crystal; space group; case; method; remark; result
gaseous Ru(allyl); -; name: (allyl)ruthenium; PBE0-D3(BJ)//ωB97X-D3(BJ); not checked against measurements; "vertical ionization energy 6.57 eV; adiabatic ionization energy 6.49 eV"
α-cristobalite SiO2(101) with 4.9 single silanols per nm²; -; "Hf atom (in C12H15HfS; bonded to 10 C and S, and to O of the surface) of the adsorbed product of the step O-Hf(MeCp)2(OMe)* + H2S → O-Hf(MeCp)2(SH)* + MeOH (earlier: Hf(MeCp)2Me(OMe) binds at O-H and loses Me as CH4), coverage 0.61 per nm²"; r²SCAN ΔSCF on r²SCAN+rVV10 geometries; "not checked against measurements; the product may have lower forms; less sure for a transition metal in a compound"; "core-level Hf 4f7/2 binding-energy shift (relative to Hf bonded to O and 11 C in gaseous Hf(MeCp)2Me(OMe)) 0.88 eV; initial-state part of the Hf 4f7/2 shift (relative to Hf bonded to O and 11 C in gaseous Hf(MeCp)2Me(OMe)) 1.53 eV; final-state (screening) part of the Hf 4f7/2 shift (relative to Hf bonded to O and 11 C in gaseous Hf(MeCp)2Me(OMe)) -0.65 eV"
one Mo atom on free-standing monolayer 1H-MoTe2 with two Te vacancies, one in each face and as close as they can be; -; at the transition state for passing through; r²SCAN+rVV10; the top is a crossing of two electronic states; deformation energy of the sheet 2.38 eV
InGaZnO4; P2/m; Li on Zn's site next to Si on Ga's site, with its cations ordered, in its lowest form at each charge; HSE06 hybrid DFT; "the supercell may bias an open shell's anisotropy; not checked against measurements"; "slope of the formation energy with tensile biaxial strain in the (001) plane (charge +1, Fermi level at the valence band top) 194 meV/%; slope of the formation energy with tensile strain under uniaxial stress along [100] (charge +1, Fermi level at the valence band top) 26 meV/%"
intermediate of the gas-phase silylation Ir(Me-amd)(CO)2 + SiH4 → Ir(SiH3)(CO)2 + HMe-amd; -; "singlet, whose only reacting bonds are the old Ir-N and the new Ir-Si; HMe-amd: N,N'-dimethylacetamidine, Me-amd: N,N'-dimethylacetamidinate"; ωB97X-D3(BJ); -; "entropy at 298 K and 1 bar relative to the separated reactants -142.8 J/(mol K); Ir-H distance (additional bond between the two reactants) 1.59 Å; Ir-H Mayer bond order (additional bond between the two reactants) 0.85; total Hirshfeld charge on the first reactant's atoms 0.19 e"
polar orthorhombic (Pca21) Hf0.25Zr0.75O2 with Ge on 6.25% of the cation sites; -; stress-free, one quasi-random Zr23Hf7Ge2O64 cell, uniform polarization reversal through the tetragonal structure; r²SCAN+rVV10; not checked against measurements; "switching barrier 23.1 meV per formula unit; energy of the reversed state relative to the start, with the dopants left in place 9.4 meV per formula unit; spontaneous polarization (half the charge switched along c) 44.1 μC/cm²"
Ge(100)-(2×1):OH,H with one OH and one H per dimer and the OH groups aligned along one side of the row; -; reaction O-H* + Hf(NEtMe)4 → O-Hf(NEtMe)3* + HNEtMe (first ligand exchange), cell cross-section 1.28 nm² parallel to the surface; r²SCAN+rVV10; -; length of the new Hf-O bond in the product 1.95 Å
HN(CH3)2/Cu(111); -; -; RPBE//rev-vdW-DF2; the same calculation in rev-vdW-DF2 missed its lab check; "adsorption energy (negative if bound) -0.06 eV; formation energy (against CH4(g), NH3(g) and H2(g)) 2.13 eV"
Si; -; N at an interstitial site (N(i)), uncharged, spin moment 1 μ_B per defect, 1e20 defects per cm³; r²SCAN + T-matrix and Boltzmann transport; "this method missed its lab check; leaves out scattering by the defect's spin or reorientation"; "reduction of the lattice thermal conductivity at 300 K 39 %; added thermal resistivity at 300 K 3.9 m K/kW"
gaseous (CH3)2NCH2CH2N(CH2)CH3; -; -; ωB97M-V//ωB97X-D3(BJ); "not checked against measurements; the ion is at best metastable"; adiabatic electron affinity -0.13 eV
Cu adatom on free-standing graphene with a H-passivated six-atom pore (one ring missing), one H on each of the 6 rim atoms; -; -; r²SCAN+rVV10; "not checked against measurements; the top is a crossing of two electronic states"; barrier to pass through the sheet from where it lands 0.95 eV
amorphous indium gallium oxide (1:2 In:Ga) with one O replaced by N; -; O site originally coordinated by three Ga at 1.90, 1.90 and 1.97 Å and one In at 2.54 Å; HSE06 hybrid DFT; "a learned potential made the glass; not checked against measurements, and a related check on crystals missed; a single hole may be bound too weakly; one site in one model"; effective correlation energy U -0.86 eV
monoclinic ZrO2; P21/c; Nb on Zr's site next to Si on Zr's site, charge -1, C1 symmetry; r2SCAN meta-GGA; -; "mean distance from Si to 4 O neighbours (for the defect's Si) 1.671 Å; net spin moment 2 μB"
(11-25)[1-100] symmetric tilt GB in hcp Ru; -; -; r2SCAN meta-GGA; this method missed its lab check; "grain boundary energy 2.145 J/m²; excess volume per area 0.32 Å"
gas-phase reaction Zr(MeCp)2Me(OMe) + H2O → Zr(MeCp)2(OH)(OMe) + CH4; -; -; ωB97M-V//PBE0-D3(BJ); not checked against measurements; "reaction enthalpy at 298 K -144.3 kJ/mol; Gibbs energy of reaction at 298 K and 1 bar -142 kJ/mol; Gibbs energy of reaction at 500 K and 1 bar -140 kJ/mol; Gibbs energy of reaction at 700 K and 1 bar -138 kJ/mol"
zinc blende Ge0.5Si0.5; -; B substitutional on Ge (BGe), modeled as ordered, charge state q = -1; r2SCAN meta-GGA; -; displacement of B from the lattice site 0.01 Å
alpha-Al2O3; R-3c, #167; C substitutional on Al (CAl), charge +3, spin 1, about C1 symmetry, nucleus: O with 4 Al at 1.87 to 2.06 Å, 2.44 Å from the atom with the most spin; r²SCAN on HSE06 geometries; -; net spin on the atom (in its Voronoi cell) 0.184 electrons
NbSi2 (niobium silicide); P6222, #180; Ge substitutional on Nb (GeNb); PBEsol + defect scattering theory; not checked against measurements; residual resistivity in the dilute limit (averaged over directions) 63.7 μΩ cm per at.%
amorphous In-Ga-Zn oxide (In:Ga:Zn = 4:2:3); -; "O atom (bonded to 2 In and 2 Zn; 3.08 Å from the defect) at an O vacancy holding one H (charge -1; as H on metal; the missing O was bonded to 3 In and 1 Zn; nearest metals In at 1.9 Å, In at 2.2 Å, In at 2.2 Å, In at 2.4 Å and Zn at 2.9 Å)"; r2SCAN meta-GGA; "not checked against measurements; a learned potential made the glass; it may ionize in a larger cell; metals trap two of the electrons, and in HSE06 such forms are almost never as stable as charge +1; without the cell's charged background, about 0.2 eV higher per unit of positive charge; with the core hole its sign may differ"; "initial-state O 1s binding-energy shift (relative to its element's mean in the defect-free film) 0.69 eV; initial-state O 1s binding-energy shift (relative to the same atom without the defect) 0.33 eV"
gas-phase negative ion formation via e⁻ + CdF2 → CdF⁻ + F; -; -; B2GP-PLYP-D3(BJ)//ωB97X-D3(BJ); not checked against measurements; thermochemical threshold energy at 0 K 2.21 eV
reaction Ni(CH3N(CH3)CH2C(CH3)O)(dmap)* → Ni(dmap)* + CH3N(CH3)CH2C(CH3)O* on Al/Ni-terminated NiAl(110); -; dmap: 1-dimethylamino-2-propoxide; rev-vdW-DF2; "this method missed its lab check; close to its periodic image, so may depend on the cell's size; no saddle was found on the path"; energy of the proposed path's top above the adsorbed reactant 0.29 eV
gas-phase reaction Si(tBu)(NMe2)3 → SiH(NMe2)3 + Me2C=CH2; -; -; transition-state theory on CCSD(T)//PBE0-D3(BJ); not checked against measurements; "log10 of the high-pressure rate constant in s⁻¹ (200 °C) -27.5; log10 of the high-pressure rate constant in s⁻¹ (300 °C) -20.5; log10 of the high-pressure rate constant in s⁻¹ (400 °C) -15.6"
gaseous SiH2(AsH3); -; name: (arsine)dihydridosilicon; ωB97M-V//ωB97X-D3(BJ); -; "Si 3p share of the orbital emptied by vertical ionization 59 %; Si 3s share of the orbital emptied by vertical ionization 24 %; H 1s share of the orbital emptied by vertical ionization 13 %; root-mean-square radius of the orbital emptied by vertical ionization 1.7 Å"
bare TiN(100); -; reaction HfCp(NMe2)3 → Hf(C5H5)(NMe2)2* + NMe2* (dissociative adsorption), 1.16 nm² cell; RPBE//r²SCAN+rVV10; "not checked against measurements; its electronic state is in doubt"; "adsorption energy before reaction (negative if bound) 1.68 eV; reaction energy (from the separated reactants to the product) 1.07 eV"
the reaction cyclo[CH2CH2CH2CH2CHCH]* → cyclo[CH2CH2CH2CHCHCH]* + H* on Ir(211); -; -; rev-vdW-DF2; not checked against measurements; reaction energy (each species adsorbed separately) -0.95 eV
AlP (aluminum phosphide); F-43m, #216; perfect dislocation of pure screw character, Burgers vector 1/2⟨110⟩, line along ⟨110⟩, core structure: shuffle set, in the middle of a six-membered ring, dipole array with cores 19 Å apart; r2SCAN meta-GGA; the same calculation in HSE06 missed its lab check; "highest filled level above the bulk valence band (with a bulk gap of 1.92 eV) 0.26 eV; lowest empty level above the bulk valence band (with a bulk gap of 1.92 eV) 1.81 eV"
disordered RuO2 layer on Ru(0001), with 3.8 OH per nm² (a model of ruthenium's native oxide); -; reaction OH* + H2 → H* + H2O, 1.57 nm² cell; r²SCAN+rVV10; one patch of a glass that a learned potential made; length of the new Ru-H bond in the product 1.59 Å
a-TiO2 with an OH site density of 4.1 sites/nm²; -; "reaction [C4H9S]* + Ru(EtCp)2 → EtCp* + [C4H9S]Ru(EtCp) (Ru(EtCp)2 = bis(ethylcyclopentadienyl)ruthenium) at a full inhibitor layer of butanethiol (bound by BuSH + OH* → C4H9S* + H2O; 2.7 per nm²), less one molecule per cell,, lateral cell area 1.46 nm², under 10 Pa of gas"; transition-state theory on rev-vdW-DF2//r²SCAN+rVV10; "not checked against measurements; a higher saddle may lie on the way; from a constrained structure, not a true saddle; one patch of a glass that a learned potential made; the constraint may raise the top; the products lie above the transition state; with estimated vibrations"; "log10 of the net rate per site in s⁻¹, ignoring competing reactions (150 °C) -18.7; log10 of the net rate per site in s⁻¹, ignoring competing reactions (250 °C) -15.4; log10 of the net rate per site in s⁻¹, ignoring competing reactions (350 °C) -13.2"
bare tantalum(110); -; reaction BuSH → SH* + C4H9* (BuSH = butanethiol), lateral cell area 1.23 nm², under 10 Pa of gas; transition-state theory on r²SCAN+rVV10; "this method missed its lab check on sticking probabilities; a lower path may exist; with estimated vibrations"; "log10 of the prefactor of the reaction from the adsorbed state in s⁻¹ (250 °C) 12.5; log10 of the rate constant of the reaction from the adsorbed state in s⁻¹ (250 °C) 7.8"
perovskite CaTiO3 with 1 Al for Ti and 1 F for O in 8 formula units; -; lowest arrangement found, stress-free, space group P1, pseudocubic axes a ≤ b ≤ c, single domain at 0 K and fixed strain; DFT-LDA; "the same calculation in r2SCAN+rVV10 missed its lab check; the cell is polar, so this may be a frozen ferroelectric's response; r2SCAN+rVV10 overestimates undoped CaTiO3's permittivity"; "permittivity between fields of ±1 MV/cm (along c) 109; polarization induced by 1 MV/cm (along c, in the stiffer sense) 8.60 μC/cm²; energy density stored at 1 MV/cm (along c, in the stiffer sense) 3.81 J/cm³; polarization induced by 1 MV/cm (along c, in the softer sense) 10.51 μC/cm²; energy density stored at 1 MV/cm (along c, in the softer sense) 4.75 J/cm³"
amorphous indium gallium zinc oxide with an atomic ratio of In:Ga:Zn = 3:1:2; -; "O atom (bonded to 2 In and 1 Ga; 2.59 Å from the defect) at an O vacancy holding one H (charge +1; as H on metal; the missing O was bonded to 2 In, 1 Ga and 1 Zn; nearest metals In at 2.0 Å, In at 2.2 Å, Ga at 2.3 Å, Zn at 2.9 Å and Ga at 3.3 Å)"; r2SCAN meta-GGA; "such values missed their lab check; a learned potential made the glass"; "quadrupole coupling C_Q of ¹⁷O 5.48 MHz; field-gradient asymmetry η 0.43"
bare W(110); -; "reaction [C5H14NSi]* + Hf(MeCp)2Me(OMe) → Me* + [C5H14NSi]Hf(MeCp)2(OMe)* (Hf(MeCp)2Me(OMe) = methoxo(methyl)bis(methylcyclopentadienyl)hafnium) at a full inhibitor layer of (dimethylamino)trimethylsilane (bound by SiMe3(NMe2) → SiC5H14N* + ½ H2; 2.0 per nm²), 1.48 nm² cell"; r²SCAN+rVV10; "not checked against measurements; from a constrained structure, not a true saddle"; "transition-state energy (relative to the separated reactants) 1.50 eV; activation barrier (from the adsorbed state) 2.11 eV"